Computed values

Sn6Cu2Au3Co (100) (space group C2/m), 6.5 Å slab by r2SCAN+rVV10 -> density of states N(E) averaged over approximately E_F ± 0.2 eV 0.497 states/eV per atom
thallium chloroplatinate (Tl2PtCl6) (space group Fm-3m), (111) facet, 11.2 Å slab by r²SCAN -> theoretical minimum direct band gap 1.977 eV
β-AuTi3, Ca(Ti) center, 1-in-24 replacement by GGA-PBEsol -> density of states N(E) averaged over approximately E_F ± 0.4 eV 1.173 states/eV per atom
HgLiRbKF6 (space group F-43m) by LDA -> B_0 62 GPa